{"compound": "LiNiO2 (lithium nickel oxide)", "space_group": "Cc", "method": "DFT-r2SCAN", "V/N [Å^3/atom]": 8}
{"compound": "LaCoNi3B4 (lanthanum cobalt nickel boride)", "space_group": "Pc", "system": "no spin", "method": "DFT-PBE", "V/N [Å^3/atom]": 11}
{"compound": "RbTlBr3 (rubidium thallium bromide)", "space_group": "C2/m", "system": "start: r²SCAN", "method": "GW (G0W0 from r²SCAN)", "computed band gap [eV]": 3.6}
{"compound": "monoclinic NdNbO4", "method": "DFT-r2SCAN", "E_form [eV atom⁻¹]": -3.4}
{"compound": "NiNbSe2", "space_group": "P63/mmc", "method": "DFT-PBE", "magnetic moment per atom [μ_B/atom]": 0.2}
{"compound": "Sr2Al2O5", "space_group": "Ima2", "method": "DFT-HSE06", "computed band gap [eV]": 4.6}
{"compound": "Mg2RhB2", "space_group": "Immm", "method": "DFT-r2SCAN", "shear modulus [GPa]": 72, "E-modulus [GPa]": 186}
{"compound": "CsPbBr3 (cesium lead bromide)", "space_group": "P63/mmc", "method": "HSEsol", "computed direct band gap [eV]": 3.85, "density [g/cm3]": 4.85, "E_compound − E_competing phases [meV atom⁻¹]": 37, "experiment": "CsPbBr3 (orthorhombic, Pnma): density = 4.87 g/cm³ (300 K)"}
{"compound": "CsPaOCl4", "space_group": "P4/mcc", "system": "no spin", "method": "DFT-r2SCAN", "V/N [Å^3/atom]": 33}
{"compound": "V4CrC4 (vanadium chromium carbide)", "space_group": "I4/m", "method": "DFT-r2SCAN", "density [g/cm3]": 5.66, "E_compound − E_competing phases [meV atom⁻¹]": -1, "cohesive energy Ec [eV atom⁻¹]": 6.39, "D(EF) [per eV per atom]": 0.39}
{"compound": "Rb2PtSbAs", "space_group": "Pnma", "method": "DFT-r2SCAN", "magnetic moment per atom [μ_B/atom]": 0.0}
{"compound": "Ta3Re3BeSi2 (tantalum rhenium beryllium silicide)", "space_group": "P-62m", "method": "DFT-r2SCAN", "V/N [Å^3/atom]": 14}